r²SCAN run on Y2C (yttrium hypocarbide) in No. 194 finished: mean Bader basin volume (Y) = 23.6 Å³, mean Bader basin volume (C) = 21.2 Å³
r²SCAN run on MgMo2Rh3 in No. 123 finished: elastic constant (C11) = 421 GPa, elastic constant (C12) = 85.3 GPa, elastic constant (C13) = 146 GPa, elastic constant (C33) = 273 GPa, elastic constant (C44) = 135 GPa, elastic constant (C66) = 71.3 GPa
r²SCAN shifted to the HSE06 gap run on SrCuAlS3 in P21/m finished: calculated onset above band gap = 0.17 eV, onset of direct absorption at 10 per μm = 3.78 eV, direct absorption at 589 nm = 0.00 per μm, efficiency of an ideal solar cell 0.5 μm thick by direct absorption = 11.4 %
r²SCAN run on GaTa2V2Se8 in Imm2 finished: electron density of states mass = 0.96 m_e, effective density of conduction states at 300 K = 2.4e+19 per cm³, distance to the next conduction band of its spin = 0.00 eV, distance to the conduction bottom of the other spin = 0.51 eV, hole mass = 5.5 m_e, hole density of states mass = 4.6 m_e
r²SCAN run on Zr3Mn in Cmcm finished: bulk modulus = 88 GPa
r²SCAN run on PuPd5Al2 in I4/mmm finished: volume = 16.1 Å³/atom
r²SCAN run on SrCrN3 in Cmcm finished: permittivity at 633 nm (ε1) = 3.3, permittivity at 633 nm (ε2) = 13
r²SCAN run on MgScHfS4 in No. 74 finished: resistivity times mean free path along worst axis = 37.5 ×10⁻¹⁶ Ω m²
r²SCAN run on ordered MoAs1.5P0.5 in No. 8 finished: field gradient Vzz (P) = -6.69 ×10²¹ V/m², field gradient's asymmetry (P) = 0.94
r²SCAN run on Ni8In2As in No. 123 finished: plasma frequency = 2.84 eV, rms Fermi velocity = 2.42 ×10⁵ m/s, resistivity times mean free path = 19.3 ×10⁻¹⁶ Ω m², lowest plasma frequency = 2.77 eV, highest plasma frequency = 2.87 eV, resistivity times mean free path along best axis = 18.0 ×10⁻¹⁶ Ω m²
r²SCAN+rVV10 run on Gd6IrCl10 in No. 2 finished: electrons per atom (filled shells, Gd 5d) = 1.7, band centre from the valence band top (filled shells, Gd 5d) = -3.61 eV, electrons per atom (filled shells, Gd 4f) = 7.1, band centre from the valence band top (filled shells, Gd 4f) = -6.17 eV, electrons per atom (filled shells, Ir 5d) = 7.7, band centre from the valence band top (filled shells, Ir 5d) = -3.20 eV
r²SCAN run on Sc3Al in No. 194 finished: mean Bader charge (Al) = -2.43 e
r²SCAN+U run on Na2CdUBr8 in No. 10 finished: nearest neighbours (Cd–Br) = 2.61 Å, nearest neighbours (U–Br) = 2.77 Å, nearest neighbours (Na–Br) = 2.88 Å
r²SCAN run on RbAu3Ga2 in Pnma finished: elastic constant (C11) = 96.1 GPa, elastic constant (C12) = 56.4 GPa, elastic constant (C13) = 56.9 GPa, elastic constant (C22) = 85.7 GPa, elastic constant (C23) = 50.4 GPa, elastic constant (C33) = 99.9 GPa
r²SCAN+rVV10 shifted to the HSE06 gap run on LiBiBr4 in No. 12 finished: refractive index at long wavelengths = 2.20, electronic permittivity = 4.86, refractive index at 589 nm = 2.33, birefringence at long wavelengths = 0.099, birefringence at 589 nm = 0.120, Abbe number = 12
HSE06 run on K2Li2CdF6 in No. 12 finished: calculated least direct gap = 6.99 eV, calculated band gap with spin-orbit coupling = 6.99 eV
HSE06 run on Ta3O8 in No. 51 finished: calculated band gap = 0.00 eV
r²SCAN+U run on Na3NiSc2O6 in C2/m finished: nearest neighbours (Ni–O) = 1.93 Å, nearest neighbours (Sc–O) = 2.09 Å, nearest neighbours (Na–O) = 2.34 Å
r²SCAN+rVV10 run on SnSe2 (stannic selenide) in No. 166 finished: gap slope with pressure = -214 meV/GPa, calculated gap slope with log volume = 4.93 eV, calculated least direct gap slope with log volume = 4.56 eV, hydrostatic bulk modulus = 23.0 GPa
r²SCAN run on CaPd3As in No. 74 finished: unscreened plasma energy of free electrons = 3.68 eV, least unscreened plasma energy over polarisations = 3.58 eV, plasmonic quality −ε1/ε2 at 633 nm = 0.21, sunlight absorbed by an opaque piece = 44 %, daylight through a 10 nm film = 27 %, width of hyperbolic range = 0.00 eV
r²SCAN run on Ti2PtAuAl2 in No. 187 finished: unscreened plasma energy of free electrons = 3.92 eV, least unscreened plasma energy over polarisations = 3.40 eV, lowest plasmon = 15.86 eV, plasmonic quality −ε1/ε2 at 633 nm = 0.00, sunlight absorbed by an opaque piece = 45 %, daylight through a 10 nm film = 26 %
r²SCAN run on Sc3CrS6 in R-3 finished: quadrupole coupling size (S) = 8.67 MHz, highest NQR line (S) = 4.45 MHz
r²SCAN run on BaNiIn6 in No. 123 finished: colour CIELAB (L*) = 83, colour CIELAB (a*) = -3, colour CIELAB (b*) = -1, colour CIELAB (C*) = 3
r²SCAN run on ordered Hf1.5Zr0.5Zn in No. 123 finished: shear modulus = 52.9 GPa, Young's modulus = 137 GPa, Poisson ratio = 0.30, density = 10.7 g/cm³, hydrostatic bulk modulus = 114 GPa, universal anisotropy index = 2.1